the Ru(0001)/F/Ru(0001) sandwich (hcp Ru, 12.3 F atoms per nm²) (bottom layer named first, in-plane close-packed directions parallel) was studied in r²SCAN (remark: this method missed its lab check; an idealized interface), where its work of separation (at the weakest cut) equals 1.54 J/m². Within HSE, the Σ27 (115)[1-10] symmetric tilt grain boundary in rock-salt MgO (remark: not checked against measurements) is found to have a work of separation of 1.28 J/m². the Σ3 (112)[1-10] symmetric tilt grain boundary in CsCl-type IrAl was studied in r²SCAN (remark: not checked against measurements), where its work of separation equals 4.16 J/m². Within GGA-PBEsol, the bcc Mo(110) / 12.5 F atoms per nm² / bcc Mo(110) junction (listed from the bottom up, close-packed rows parallel) (remark: the same calculation in r2SCAN missed its lab check; an idealized interface; a lower structure may exist) is found to have a work of separation (at the weakest cut) of 0.90 J/m². the (10-14) twin boundary in corundum Al2O3 was studied in GGA-PBEsol (remark: not checked against measurements), where its work of separation equals 2.70 J/m². Within GGA-PBEsol, the Ir/Ir via interface, fcc (001) on both sides, with 6.8 Cl atoms/nm² at the interface (bottom layer named first, in-plane close-packed directions parallel) (remark: the same calculation in r2SCAN missed its lab check; an idealized interface; a lower structure may exist) is found to have a work of separation (at the weakest cut) of 2.24 J/m². Within GGA-PBEsol, CsCl-structured RuSi(110) on both sides of 3.3 O atoms per square nanometre (bottom layer named first, in-plane close-packed directions parallel) (remark: the same calculation in r2SCAN missed its lab check; an idealized interface; the parted faces rebuild; a lower structure may exist) is found to have a work of separation (at the weakest cut) of 3.56 J/m². Within RPBE, the (10-14)[1-210] symmetric tilt grain boundary in AlB2-type TiB2 (remark: not checked against measurements) is found to have a work of separation of 4.62 J/m². the Σ = 3 (771)/(113) asymmetrical tilt boundary about [1-10] in carbon with the diamond cubic structure was studied in HSE (remark: not checked against measurements; a lower structure may exist; may depend on the cell's size), where its work of separation equals 8.98 J/m². Within RPBE, the Σ33 [1-10] symmetrical tilt boundary with a (441) boundary plane in f.c.c. rhodium (remark: not checked against measurements; a lower structure may exist; the cut leaves faces that lie above the crystal's plain ones; may depend on the cell's size) is found to have a work of separation of 3.32 J/m². Within r²SCAN, CsCl-structured RuAl(110) on both sides of 7.9 B atoms per square nanometre (bottom layer named first, in-plane close-packed directions parallel) (remark: this method missed its lab check; an idealized interface; it has moments that may be an artifact) is found to have a work of separation (at the weakest cut) of 4.52 J/m². Within r²SCAN, the W-W contact between bcc (110) faces with interfacial C at 3.5 at/nm² (bottom layer named first, in-plane close-packed directions parallel) (remark: this method missed its lab check; an idealized interface) is found to have a work of separation (at the weakest cut) of 6.05 J/m². [1-210](10-15) STGB of hcp Re was studied in GGA-PBEsol (remark: not checked against measurements; may depend on the cell's size), where its work of separation equals 5.49 J/m². Within GGA-PBEsol, the (31-43) twin boundary in WC-type MoP (remark: not checked against measurements) is found to have a work of separation of 3.23 J/m². Within RPBE, the Σ65 (810)[001] symmetric tilt grain boundary in fcc Cu (remark: not checked against measurements; a lower structure may exist; may depend on the cell's size) is found to have a work of separation of 2.01 J/m². Within r²SCAN, the Σ17 (410)[001] symmetric tilt grain boundary in fluorite NiSi2 (remark: not checked against measurements; a lower structure may exist) is found to have a work of separation of 1.93 J/m². Within r²SCAN, the Σ35 (513)[11-2] symmetric tilt grain boundary in CsCl-type NiAl (remark: not checked against measurements; the cut leaves faces that lie above the crystal's plain ones) is found to have a work of separation of 3.22 J/m². the Σ99 (771)[1-10] STGB in FCC gold was studied in RPBE (remark: not checked against measurements; a lower structure may exist; the work of separation may be too high; may not be converged; may depend on the cell's size), where its work of separation equals 1.00 J/m². Within RPBE, the (32-52) twin interface in WC with the WC-type structure (remark: not checked against measurements) is found to have a work of separation of 4.38 J/m². Within GGA-PBEsol, the Σ43 (556)[1-10] symmetric tilt grain boundary in bcc Nb (remark: not checked against measurements; a lower structure may exist) is found to have a work of separation of 3.93 J/m². the Σ7 (321)[-111] symmetric tilt grain boundary in bcc Ta was studied in r²SCAN (remark: not checked against measurements), where its work of separation equals 4.46 J/m². the symmetric [010] tilt grain boundary on the (501) plane in beta-tin was studied in r²SCAN (remark: not checked against measurements; r2SCAN puts another bulk phase lower; a lower structure may exist; may depend on the cell's size), where its work of separation equals 0.78 J/m². Within r²SCAN, the Σ57 (227)[1-10] symmetric tilt grain boundary in fcc Al (remark: not checked against measurements) is found to have a work of separation of 1.77 J/m². Within r²SCAN, a twin boundary parallel to (-401) in β-phase Ga<sub>2</sub>O<sub>3</sub> (remark: not checked against measurements) is found to have a work of separation of 1.16 J/m². the Σ27 (115)[1-10] symmetric tilt grain boundary in rock-salt TiC was studied in RPBE (remark: not checked against measurements), where its work of separation equals 2.46 J/m². the (103) symmetric tilt grain boundary with tilt axis [010] in C11b MoSi<sub>2</sub> was studied in GGA-PBEsol (remark: not checked against measurements), where its work of separation equals 4.33 J/m². the Σ13(510) symmetric tilt grain boundary with a [001] tilt axis in bcc Fe was studied in RPBE (remark: not checked against measurements), where its work of separation equals 3.16 J/m². Within HSE, the (100) twin interface in monoclinic HfO<sub>2</sub> (remark: not checked against measurements) is found to have a work of separation of 3.55 J/m². the Σ51 (551)[1-10] symmetric tilt grain boundary in rock-salt TaC was studied in RPBE (remark: not checked against measurements), where its work of separation equals 4.33 J/m². Within HSE, the (-112) twin interface in monoclinic ZrO<sub>2</sub> (remark: not checked against measurements; a lower structure may exist; may depend on the cell's size) is found to have a work of separation of 1.39 J/m². the Σ5 (110)/(7-10)[001] asymmetric tilt grain boundary in rock-salt TiN was studied in r²SCAN (remark: not checked against measurements; may depend on the cell's size), where its work of separation equals 1.89 J/m². Within RPBE, the hcp Ru(0001) / 7.3 F atoms per nm² / CsCl-type NiAl(110) junction (from bottom to top, 13:7 cell coincidence, strain no more than 1.1%, close-packed rows aligned) (remark: the same calculation in r2SCAN missed its lab check; an idealized interface; the parted faces rebuild; a lower structure may exist) is found to have a work of separation (at the weakest cut) of 1.56 J/m².